Crystal; Space group; Case; Method; Result
Hg2La; P6/mmm, no. 191; -3% biaxial strain in the (0001) plane; revPBE; "mean density of states in a window of roughly ±0.2 eV centred on E_F 0.873 states/eV per atom; Fermi-surface average of v_F 4.210 10⁵ m/s"
Sc2YLaO6; Cm, no. 8; -; r2SCAN; hole effective mass (harmonic mean over directions) 2.263 mₑ
HfNb5; P2/m; -; PBE; "density ρ 9.473 g/cm^3; average distance from each atom to its closest neighbor 2.846 Å; a 2.934 Å; length of lattice vector b 4.674 Å; lattice constant c 8.221 Å; lattice angle β of the conventional cell 90.21 deg"
MoW2O9; Cmmm, no. 65; -0.75% uniaxial strain along [001]; PBEsol; volume per atom 15 Å³ per atom